Simulation summary

r²SCAN+rVV10 run on Ba3BiO5 (space group C2), neutral Ba vacancy, Ba-rich finished: formation energy = 5.84 eV